{"compound": "the aqueous cleavage of the Si-H bond of Si(OH)-H on an edge of a ten-atom cage cut from silicon and capped with H, as on a (100) face (a cluster model of silicon) by OH⁻", "system": "3 further explicit waters, etchant at 1 mol/L, associative path", "method": "ωB97M-V/SMD//B3LYP-D4", "remark": "this method missed its lab check", "electronic energy of the entrance-channel complex relative to the separated-reactant asymptote [kJ mol⁻¹]": -89.8, "electronic energy change from the separated reactants to the first transition state (forming the Si-O bond) [kJ mol⁻¹]": -30.8, "electronic energy ΔE of the addition intermediate referenced to the free reactants [kJ mol⁻¹]": -76.1, "electronic energy of the second transition state relative to the separated reactants (Si-H breaks and 2 H transfers) [kJ/mol]": -21.5, "E_elec(PC) rel. to isolated reactants [kJ mol⁻¹]": -134.0}
{"compound": "Si–H bond oxidation in Si(OH)3-H by aqueous H2O2", "system": "3 extra explicit H2O, [etchant] = 1 M, multistep oxidation pathway", "method": "ωB97M-V/SMD//B3LYP-D4", "remark": "this method missed its lab check", "electronic energy of the entrance-channel complex relative to the separated-reactant asymptote [kJ mol⁻¹]": -44.8, "electronic energy of the first saddle point (Si–O bond making with H transfer) relative to the separated-reactant asymptote [kJ mol⁻¹]": 19.7, "electronic energy ΔE of the addition intermediate referenced to the free reactants [kJ mol⁻¹]": 11.2, "electronic energy of the second transition state relative to the separated reactants (H-O forms, Si-H breaks, O-O breaks and H transfer) [kJ/mol]": 67.3, "E_elec(PC) rel. to isolated reactants [kJ mol⁻¹]": -494.4}
{"compound": "Si–C bond scission by water in the low-k SiOCH cluster model SiF3–CH3 under aqueous conditions", "system": "1 further explicit water, in pure water, associative path", "method": "ωB97M-V/SMD//B3LYP-D4", "remark": "this method missed its lab check", "electronic energy of the entrance-channel complex relative to the separated-reactant asymptote [kJ mol⁻¹]": -11.1, "electronic energy of the first transition state relative to the separated reactants (2 Si-O bonds form) [kJ/mol]": 13.8, "electronic energy ΔE of the addition intermediate referenced to the free reactants [kJ mol⁻¹]": 10.9, "ΔE(TS2, Si–C cleavage + H transfer) vs. separated reactants [kJ mol⁻¹]": 134.9, "E_elec(PC) rel. to isolated reactants [kJ mol⁻¹]": -94.6}
{"compound": "cleavage of the Ge–Sn bond by HF in water for the GeH3-SnH3 cluster model of GeSn", "system": "reactants plus 3 explicit H2O, etchant conc. 1 M, direct non-adduct route", "method": "ωB97M-V/SMD//B3LYP-D4", "remark": "this method missed its lab check", "electronic energy of the entrance-channel complex relative to the separated-reactant asymptote [kJ mol⁻¹]": -19.6, "electronic energy of the first transition state relative to the separated reactants (Ge-F forms, Ge-Sn breaks and 2 H transfers) [kJ/mol]": 96.5, "Eel(INT, bond broken, new group on the center) − Eel(separated reactants) [kJ mol⁻¹]": 90.5, "ΔE(TS2, 2 H transfers) relative to separated reactants [kJ mol⁻¹]": 106.8, "E_elec(PC) rel. to isolated reactants [kJ mol⁻¹]": 0.9}
{"compound": "the aqueous cleavage of the Si-O bond of Si(OH)3-OSn(OH)3 (a cluster model of a silicate of Sn) by HF", "system": "3 further explicit waters, etchant at 1 mol/L, associative path", "method": "ωB97M-V/SMD//B3LYP-D4", "remark": "this method missed its lab check; includes the metal's uptake of water; the metal may hold too few waters; forms with a further bridge, which can be much lower, were left out", "electronic energy of the entrance-channel complex relative to the separated-reactant asymptote [kJ mol⁻¹]": -117.6, "electronic energy change from the separated reactants to the first transition state (forming the Si-F bond) [kJ mol⁻¹]": -58.4, "electronic energy ΔE of the addition intermediate referenced to the free reactants [kJ mol⁻¹]": -123.0, "Eel(TS2, Si–O cleavage) − Eel(separated reactants) [kJ mol⁻¹]": -101.7, "E_elec(PC) rel. to isolated reactants [kJ mol⁻¹]": -111.9}
{"compound": "the aqueous cleavage of the Si-Cl bond of Si(OSiH3)2(OH)-Cl (a cluster model of SiO2 with leftover Cl) by F⁻", "system": "3 further explicit waters, etchant at 1 mol/L, associative path", "method": "ωB97M-V/SMD//B3LYP-D4", "remark": "this method missed its lab check", "electronic energy of the entrance-channel complex relative to the separated-reactant asymptote [kJ mol⁻¹]": -54.8, "electronic energy change from the separated reactants to the first transition state (forming the Si-F bond) [kJ mol⁻¹]": -56.6, "electronic energy ΔE of the addition intermediate referenced to the free reactants [kJ mol⁻¹]": -86.0, "Eel(TS2, Si–Cl cleavage) − Eel(separated reactants) [kJ mol⁻¹]": -83.6, "E_elec(PC) rel. to isolated reactants [kJ mol⁻¹]": -132.6}
{"compound": "the aqueous cleavage of the Al-O bond of [Al(OH)3-OSi(OH)3]⁻ (a cluster model of a silicate of Al) by H2O2 (keeping its O-O bond)", "system": "3 further explicit waters, etchant at 1 mol/L, a path on which the metal first binds the new group", "method": "ωB97M-V/SMD//B3LYP-D4", "remark": "this method missed its lab check; includes the metal's uptake of water; the metal may hold too few waters; forms with a further bridge, which can be much lower, were left out", "electronic energy of the entrance-channel complex relative to the separated-reactant asymptote [kJ mol⁻¹]": -71.6, "ΔE_elec of TS1 (Al–O formation, 3 H transfers) vs. separated reactants [kJ mol⁻¹]": 3.4, "ΔEel(INT1, bond intact, new non-aqua ligand on the metal) vs. separated reactants [kJ mol⁻¹]": -63.7, "ΔE(TS2, 2 H transfers) relative to separated reactants [kJ mol⁻¹]": 2.7, "electronic energy change from separated reactants to the second intermediate, in which the metal has gained a ligand other than water and the bond is still intact [kJ mol⁻¹]": -21.2, "E_elec(TS3, Al–O cleavage) − ΣE_elec(isolated reactants) [kJ mol⁻¹]": -16.2}
{"compound": "aqueous Si-N scission with the HF/H3O⁺ pair as the etchant (Si(CH3)(NH2)2-NHSiH3 cluster for SiCN)", "system": "3 additional explicit water molecules, 1 M preassociated etchant, associative pathway", "method": "ωB97M-V/SMD//B3LYP-D4", "remark": "this method missed its lab check", "electronic energy of the entrance-channel complex relative to the separated-reactant asymptote [kJ mol⁻¹]": -112.0, "electronic energy change from the separated reactants to the first transition state (forming the Si-F bond) [kJ mol⁻¹]": -113.8, "Eel(INT1, adduct) − Eel(separated reactants) [kJ mol⁻¹]": -185.9, "ΔE(TS2, 2 H transfers) relative to separated reactants [kJ mol⁻¹]": -133.8, "Eel(INT2, adduct) − Eel(separated reactants) [kJ mol⁻¹]": -138.3, "E_elec(TS3, H transfer) − ΣE_elec(isolated reactants) [kJ mol⁻¹]": -132.1}
{"compound": "aqueous cleavage of the Si-Si bond of Si(OSiH3)(SiH3)2-SiH3 (a cluster model of silicon under its native oxide) by F⁻", "system": "3 additional explicit water molecules, 1 M etchant, associative mechanism", "method": "ωB97M-V/SMD//B3LYP-D4", "remark": "this method missed its lab check", "electronic energy of the entrance-channel complex relative to the separated-reactant asymptote [kJ mol⁻¹]": -47.5, "electronic energy change from the separated reactants to the first transition state (forming the Si-F bond) [kJ mol⁻¹]": -28.5, "Eel(INT1, adduct) − Eel(separated reactants) [kJ mol⁻¹]": -44.0, "electronic energy of IM2 (bond cleaved, new group attached to the centre) with respect to the isolated reactants [kJ mol⁻¹]": -5.7, "ΔE_elec of the third TS (2 H transfers) relative to the isolated reactants [kJ mol⁻¹]": 36.8, "E_elec(PC) rel. to isolated reactants [kJ mol⁻¹]": -130.3}
{"compound": "the aqueous cleavage of the Si-O bond of Si(OH)2F-OSiH3 (a cluster model of SiO2) by H2PO4⁻", "system": "3 further explicit waters, etchant at 1 mol/L, associative path", "method": "ωB97M-V/SMD//B3LYP-D4", "remark": "this method missed its lab check", "electronic energy of the entrance-channel complex relative to the separated-reactant asymptote [kJ mol⁻¹]": -59.2, "electronic energy change from the separated reactants to the first transition state (forming the Si-O bond) [kJ mol⁻¹]": -52.4, "Eel(INT1, adduct) − Eel(separated reactants) [kJ mol⁻¹]": -63.5, "electronic energy of the second transition state (hydrogen transfer) with respect to the isolated reactants [kJ mol⁻¹]": -27.5, "Eel(INT2, adduct) − Eel(separated reactants) [kJ mol⁻¹]": -28.8, "E_elec(TS3, Si–O cleavage) − ΣE_elec(isolated reactants) [kJ mol⁻¹]": -23.9}
{"compound": "aqueous-phase silicon–nitrogen bond hydrolysis assisted by H3PO4 in silicon nitride modeled as the SiF3-NHSiH3 cluster", "system": "3 additional explicit water molecules, 1 M etchant, associative mechanism", "method": "ωB97M-V/SMD//B3LYP-D4", "remark": "this method missed its lab check", "electronic energy of the entrance-channel complex relative to the separated-reactant asymptote [kJ mol⁻¹]": -33.9, "Eel(INT1, adduct) − Eel(separated reactants) [kJ mol⁻¹]": -62.0, "ΔE(TS2, 2 H transfers) relative to separated reactants [kJ mol⁻¹]": -24.6, "Eel(INT2, adduct) − Eel(separated reactants) [kJ mol⁻¹]": -82.9, "Eel(TS3, Si–O forming) − Eel(separated reactants) [kJ mol⁻¹]": -71.1, "electronic energy of INT3 (adduct) relative to the separated reactants [kJ mol⁻¹]": -112.5}
{"compound": "reaction Si(SiH3)2(OH)-SiH3 + F⁻ (Si-Si cleavage, aqueous, Si cluster model)", "system": "1 further explicit water, etchant at 1 mol/L, associative path", "method": "ωB97M-V/SMD//B3LYP-D4", "remark": "this method missed its lab check; with so few waters the separated reactants lie too high, so the etchant seems too reactive", "electronic energy of the entrance-channel complex relative to the separated-reactant asymptote [kJ mol⁻¹]": -52.4, "electronic energy change from the separated reactants to the first transition state (forming the Si-F bond) [kJ mol⁻¹]": -44.9, "Eel(INT1, adduct) − Eel(separated reactants) [kJ mol⁻¹]": -49.6, "ΔE‡_elec (separated reactants → TS2, Si–Si bond rupture) [kJ mol⁻¹]": -27.9, "electronic energy of IM2 (bond cleaved, new group attached to the centre) with respect to the isolated reactants [kJ mol⁻¹]": -21.1, "E_elec(TS3, H transfer) − ΣE_elec(isolated reactants) [kJ mol⁻¹]": -15.7}
{"compound": "the aqueous cleavage of the Ga-N bond of Ga(OH)2(H2O)-NHGa(OH)2(H2O) (a cluster model of GaN) by OH⁻", "system": "3 further explicit waters, etchant at 1 mol/L, hydrolysis", "method": "ωB97M-V/SMD//B3LYP-D4", "remark": "this method missed its lab check; includes the metal's uptake of water; the metal may hold too few waters; forms with a further bridge, which can be much lower, were left out", "electronic energy of the entrance-channel complex relative to the separated-reactant asymptote [kJ mol⁻¹]": -143.8, "ΔE‡ for Ga–N cleavage relative to separated reactants [kJ mol⁻¹]": -73.6, "E_elec(PC) rel. to isolated reactants [kJ mol⁻¹]": -143.8}
{"compound": "cleavage of the Sn–O bond by aqueous F⁻ in the Sn(OH)3-OSn(OH)3 cluster model of SnO2", "system": "3 additional explicit waters, etchant concentration 1 mol/L, via initial coordination of the entering group to the metal", "method": "ωB97M-V/SMD//B3LYP-D4", "remark": "this method missed its lab check; includes the metal's uptake of water; the metal may hold too few waters; forms with a further bridge, which can be much lower, were left out", "electronic energy of the entrance-channel complex relative to the separated-reactant asymptote [kJ mol⁻¹]": -153.4, "ΔE_elec of TS1 (Sn–F formation, 2 H transfers) vs. separated reactants [kJ mol⁻¹]": -117.3, "electronic energy ΔE of the intact-bond intermediate with a new non-aqua ligand on the metal, measured from the isolated reactants [kJ mol⁻¹]": -145.3, "Eel(TS2, Sn–O cleavage) − Eel(separated reactants) [kJ mol⁻¹]": -139.7, "E_elec(PC) rel. to isolated reactants [kJ mol⁻¹]": -163.5}
{"compound": "Ge–H bond cleavage in Ge(OH)3-H by OH⁻ in aqueous solution", "system": "3 additional explicit water molecules, 1 M etchant, associative mechanism", "method": "ωB97M-V/SMD//B3LYP-D4", "remark": "this method missed its lab check", "electronic energy of the entrance-channel complex relative to the separated-reactant asymptote [kJ mol⁻¹]": -72.7, "electronic energy of the first saddle point (Ge–O bond making with H transfer) relative to the separated-reactant asymptote [kJ mol⁻¹]": -33.6, "Eel(INT1, adduct) − Eel(separated reactants) [kJ mol⁻¹]": -74.0, "Eel(TS2, Ge–H cleavage) − Eel(separated reactants) [kJ mol⁻¹]": 34.5, "electronic energy of IM2 (bond cleaved, new group attached to the centre) with respect to the isolated reactants [kJ mol⁻¹]": 20.7, "E_elec(TS3, H transfer) − ΣE_elec(isolated reactants) [kJ mol⁻¹]": 24.1}
{"compound": "cleavage of the Ge-N bond by aqueous F⁻ in the Ge(OH)3-NH2 cluster model of an oxidized Ge nitride surface", "system": "3 additional explicit water molecules, 1 M etchant, associative mechanism", "method": "ωB97M-V/SMD//B3LYP-D4", "remark": "this method missed its lab check", "electronic energy of the entrance-channel complex relative to the separated-reactant asymptote [kJ mol⁻¹]": -60.8, "electronic energy change from the separated reactants to the first transition state (forming the Ge-F bond) [kJ mol⁻¹]": -46.5, "Eel(INT1, adduct) − Eel(separated reactants) [kJ mol⁻¹]": -68.9, "electronic energy of the second transition state (hydrogen transfer) with respect to the isolated reactants [kJ mol⁻¹]": -34.4, "Eel(INT2, adduct) − Eel(separated reactants) [kJ mol⁻¹]": -49.0, "E_elec(TS3, H transfer) − ΣE_elec(isolated reactants) [kJ mol⁻¹]": -40.4}